Simulation summary

[r²SCAN+rVV10] a-Si3N4 (4.3 F nm⁻², 4.3 NH nm⁻²), etch step (*N)2SiF2 + ClF3(g) → (*N)SiF3 + *N(ClF2) (ClF3 breaking the Si-N back bond; once the site has reacted with 1 HF), attack on the 1.72 Å bond of the Si with pre-reaction bonds to F (1.58, 1.58 Å) and N (1.72, 1.74 Å), in a cell of 1.16 nm² (remark: its edge-sharing tetrahedra may be unusually reactive; one patch of a glass that a learned potential made; one site of one small amorphous model; the surface is metastable, as it has a lower form): μ⊥(products adsorbed) − μ⊥(initial surface) per cell, positive toward the vacuum = -0.27 e Å
[r²SCAN+rVV10] H-Si(111) surface with each top Si atom singly terminated, etch step (*Si)3Si(OCH3) + HCl(g) → (*Si)2SiCl(OCH3) + *SiH (HCl breaking the Si-Si back bond), in-plane cell area of 1.15 nm²: out-of-plane dipole change per cell at the transition state (relative to the surface before reaction, positive outwards) = -0.30 e Å, Hirshfeld partial charge on the reacting chlorine in the transition state = -0.19 e, Hirshfeld partial charge on the reacting hydrogen in the transition state = -0.04 e, μ⊥(products adsorbed) − μ⊥(initial surface) per cell, positive toward the vacuum = -0.01 e Å
[r²SCAN+rVV10] chlorinated α-Al2O3(0001), 5.1 Cl (terminal) and 5.1 OH (bridging) per square nanometre, reaction O-H* + Si2Cl6 → O-Si(SiCl3)Cl2* + HCl (first ligand exchange; SiCl3 = trichlorosilyl), simulation cell of area 1.37 nm²: change in outward dipole moment per cell from the pre-reaction to the post-reaction surface (any gaseous product removed) = -0.03 e Å
[r²SCAN+rVV10] Ge(100)(2×1) with two I atoms per dimer (one on each Ge), etch step (*Ge)2(*GeI)GeI + HCl(g) → (*Ge)2GeICl + *GeHI (HCl breaking the Ge-Ge dimer bond), in-plane cell area of 1.28 nm²: out-of-plane dipole change per cell at the transition state (relative to the surface before reaction, positive outwards) = -0.08 e Å, Hirshfeld partial charge on the reacting chlorine in the transition state = -0.21 e, Hirshfeld partial charge on the reacting hydrogen in the transition state = -0.04 e, μ⊥(products adsorbed) − μ⊥(initial surface) per cell, positive toward the vacuum = -0.03 e Å
[r²SCAN+rVV10] otherwise clean AlN(10-10), reaction B(C2H5)3(g) + NH2* → NH(B(C2H5)2)* + C2H6(g) (exchange with a surface group; the two bonds swap partners) at a surface Al atom, one N neighbour carrying H, 1.23 nm² slab cell: surface-normal dipole of the simulation cell at the TS minus that of the surface before reaction (positive outwards) = 0.11 e Å, change in outward dipole moment per cell from the pre-reaction to the post-reaction surface (any gaseous product removed) = 0.07 e Å